{"formula": "[Ce(H3SiO4)2(OH)(H2O)4] (solvent: water)", "case": "distorted capped trigonal prismatic, doublet, ligand bound by 2 O, protonated at O ×6; ligand, in any protonation state: silicate", "xc": "ωB97M-V/SMD//B3LYP-D4 with no outer waters", "minimum Ce–O(ligand) Wiberg bond order": 0.60, "highest Wiberg index of the Ce–O bonds to the ligand": 0.62, "WBI of the Ce–O(hydroxide) bond": 0.62, "lowest Wiberg index between cerium and an aqua ligand": 0.23, "greatest Ce–Ow Wiberg index among the water ligands": 0.25}